At the r2SCAN level, ZrGeSb (space group P4/nmm) shows a majority-minus-minority spin polarisation of the current of 0.00 %, a smallest principal plasma frequency of 2.34 eV, a plasma frequency maximized over polarization directions of 5.17 eV, a ρ × λ of 18.6 10⁻¹⁶ Ω m², a (ρλ)_min (best transport axis) of 13.8 10⁻¹⁶ Ω m² and a resistivity times electron mean free path along the axis where the product is largest of 61.1 10⁻¹⁶ Ω m².